DFT results

Task: estimate the GGA-PBEsol result for BaCo6As2 (P4/mmm, no. 123) (+0.8% (001) biaxial strain).
Answer: out-of-plane strain normal to (001) -1.113 %

Task: estimate the r²SCAN result for Cs2CrClBr5 (I4mm, no. 107) (+1.2% (001) biaxial strain).
Answer: out-of-plane strain normal to (001) -1.482 %

Q: What does r²SCAN give for Pt2Pd8MgInGe2 (I4/mmm, no. 139) (+2.4% (001) biaxial strain)?
A: The out-of-plane strain normal to (001) is -3.117 %.

Q: What does r²SCAN give for AgCuPS4 (I-4) (+0.75% biaxial strain in the (001) plane)?
A: The out-of-plane strain normal to (001) is -1.144 %.

Task: estimate the r²SCAN result for L10 TiRh (+2% (001) biaxial strain).
Answer: out-of-plane strain normal to (001) -2.960 %

Task: estimate the r²SCAN result for ZrCo2Ge3 (I4/mmm) (-3% biaxial strain in the (001) plane).
Answer: out-of-plane strain normal to (001) 2.527 %

Task: estimate the GGA-PBEsol result for Ca2Ti2As2OCl2 (I4/mmm, no. 139) (+1.5% (001) biaxial strain).
Answer: out-of-plane strain normal to (001) -1.080 %

Task: estimate the GGA-PBEsol result for fct PtFe (+0.8% (001) biaxial strain) (remark: not the ground state).
Answer: out-of-plane strain normal to (001) -0.817 %

Task: estimate the r²SCAN result for BaSrMnZn2As2O2 (I4mm, no. 107) (-0.5% (001) biaxial strain).
Answer: out-of-plane strain normal to (001) 0.461 %

Task: estimate the r²SCAN result for W5Ta (P4/mmm, no. 123) (-2% (001) biaxial strain).
Answer: out-of-plane strain normal to (001) 1.712 %

Task: estimate the r²SCAN result for Li4UO5 (I4/m) (+1.5% biaxial strain in the (001) plane).
Answer: out-of-plane strain normal to (001) -0.784 %

Task: estimate the r²SCAN+D3(BJ) result for MgSn5O6 (P4mm, no. 99) (+2% (001) biaxial strain).
Answer: out-of-plane strain normal to (001) -1.883 %

Task: estimate the GGA-PBEsol result for HfZrIr2Co2In2 (P-4m2, no. 115) (-2.4% (001) biaxial strain).
Answer: out-of-plane strain normal to (001) 3.846 %

Task: estimate the r²SCAN result for Zr10CrW (P-1, no. 2) (-1.6% (001) biaxial strain).
Answer: out-of-plane strain normal to (001) 1.628 %

Q: What does HSE give for Ba3CaAg4Se2Te2F4 (I4mm) (+0.8% biaxial strain in the (001) plane)?
A: The out-of-plane strain normal to (001) is -1.066 %.

Task: estimate the HSE result for Rb2TiWN4 (I-4, no. 82) (-1% (001) biaxial strain).
Answer: out-of-plane strain normal to (001) 0.987 %

Q: What does r²SCAN give for Ca7Bi3O2 (I4/mmm, no. 139) (+1.6% (001) biaxial strain)?
A: The out-of-plane strain normal to (001) is -2.366 %.

Task: estimate the r²SCAN result for sigma-Ta2Al (+1.2% (001) biaxial strain).
Answer: out-of-plane strain normal to (001) -0.792 %

Task: estimate the r²SCAN result for silver copper sulfide (Cmcm, no. 63) (-3% (001) biaxial strain) (remark: doubtful).
Answer: out-of-plane strain normal to (001) 2.702 %

Q: What does HSE give for LiCd2InSe4 (I-42m) (-3% biaxial strain in the (001) plane)?
A: The out-of-plane strain normal to (001) is 3.725 %.

Task: estimate the r²SCAN result for rutile MgF2 (P42/mnm) (-2% biaxial strain in the (001) plane).
Answer: out-of-plane strain normal to (001) 1.349 %

Q: What does r²SCAN give for In4SbSe3 (I4/mmm, no. 139) (+1% (001) biaxial strain)?
A: The out-of-plane strain normal to (001) is -0.683 %.

Q: What does r²SCAN give for HfNi2Al5 (I4/mmm, no. 139) (-3% (001) biaxial strain)?
A: The out-of-plane strain normal to (001) is 2.190 %.

Task: estimate the rev-vdW-DF2 result for Sn2HfF8 (C2/m, no. 12) (+1.5% (001) biaxial strain).
Answer: out-of-plane strain normal to (001) -2.258 %

Q: What does HSE give for Tl2VSCl5 (I4mm, no. 107) (+3% (001) biaxial strain)?
A: The out-of-plane strain normal to (001) is -3.629 %.

Task: estimate the r²SCAN result for Co2NiGa3 (P4/mmm, no. 123) (-1.5% (001) biaxial strain).
Answer: out-of-plane strain normal to (001) 2.622 %

Q: What does r²SCAN give for YGe2 (I4_1/amd, no. 141) (+2% (001) biaxial strain)?
A: The out-of-plane strain normal to (001) is -1.381 %.

Task: estimate the r²SCAN result for Ti3Cu4 (I4/mmm) (+1.2% biaxial strain in the (001) plane).
Answer: out-of-plane strain normal to (001) -1.077 %

Task: estimate the r²SCAN result for In3GaAs3P (P4/mmm, no. 123) (+2.4% (001) biaxial strain).
Answer: out-of-plane strain normal to (001) -1.109 %

Task: estimate the r²SCAN result for Ir5Ni3 (I-4m2) (-2.4% biaxial strain in the (001) plane).
Answer: out-of-plane strain normal to (001) 2.586 %

Q: What does GGA-PBEsol give for FeNi5 (P4/mmm, no. 123) (+2% (001) biaxial strain)?
A: The out-of-plane strain normal to (001) is -2.245 %.

Q: What does r²SCAN give for Pb4HgTe5 (I4/mmm, no. 139) (+1% (001) biaxial strain)?
A: The out-of-plane strain normal to (001) is -0.295 %.